PBEsol predicts that PbHgSSe (P3m1) has a bulk modulus of 49 GPa.
PBEsol predicts that Sc2CuPdAl2 (#12) has a bulk modulus of 116 GPa.